bare β-Ga2O3(010), surface Ga atom (bonded to 2 O, and to 2 F of the adsorbate; 0.2 Å below the adsorbate-free surface's top heavy atom) beside reacted NF3 (split into NO (with O from the slab, with no bond to the surface) and 3 × F (on Ga)), coverage 0.73 per nm² by HSE06 ΔSCF on r2SCAN+rVV10 geometries (remark: its lab check passed, but had no case like this; the surface is metastable, as it has a lower form; other products may be lower) => ΔBE(Ga 2p3/2) vs. the substrate peak 1.35 eV